crystal, space group, system, theory, remark, result
Bi4Te2S, R-3m, on the lattice of Sb4Te2S, r2SCAN+D3(BJ), -, isotropic shear modulus μ (Hill approximation) 24.20 GPa; Young's modulus E in the Hill approximation 62.61 GPa; elastic stiffness coefficient c11 100.4 GPa; elastic stiffness coefficient c12 34.59 GPa; elastic stiffness coefficient c13 38.65 GPa; elastic stiffness coefficient c33 52.72 GPa
monoclinic lanthanum tantalum niobium oxide La2TaNbO8, C2, (100) in-plane biaxial strain of +0.8%, DFT (r2SCAN), doubtful, directionally averaged hole effective mass (harmonic mean) 1.852 m_e
Ge7Si, Cm, -, GFN1-xTB (tight binding), -, average volume per atom 24 Å^3/atom
trigonal W3Nb2S2Se8, P3m1, -, rev-vdW-DF2, -, density of states within about 0.4 eV of the Fermi energy 0.456 states/eV per atom
C14H8Se2, Pbca, at 1 GPa, N12, -, electron effective mass m* 2.45 m_e
tetragonal BaNaTeF, P4/nmm, -, LMBJ, doubtful, directionally averaged hole effective mass (harmonic mean) 1.047 m_e
rhombohedral palladium nickel tin antimonide Pd3NiSn2Sb6, R-3, lattice fixed to that of Pd3AuSn2Sb6, optB88-vdW, -, density of states within about 0.4 eV of the Fermi energy 0.454 states/eV per atom
orthorhombic Zr-In-Al-Ga compound Zr4In2AlGa, Cmmm, (001) in-plane biaxial strain of -2%, r2SCAN+D3(BJ), -, average volume per atom 20 Å^3/atom
orthorhombic Zr-In-Sn compound ZrInSn, Cmcm, -, PET-MAD-S 1.6 (machine-learned potential), without LO-TO splitting, maximum zone-center phonon frequency (no LO-TO splitting) 205 cm⁻¹
cubic Ru-Co-Al compound Ru6CoAl, Pm-3, -, DFT (r2SCAN), -, calculated density 10.49 g/cm3; average distance from each atom to its closest neighbor 2.451 Å; lattice parameter a 4.785 Å; mean bond length between the Al site and its 12 nearest neighbours 2.679 Å
hexagonal AlTi4GeC2, P-6m2, -, hybrid DFT (HSE06), -, theoretical band gap E_g 0.0 eV
rhombohedral W-Ru compound W6Ru7, R-3m, -, PET-OMat-S (machine-learned potential), without LO-TO splitting, maximum zone-center phonon frequency (no LO-TO splitting) 315 cm⁻¹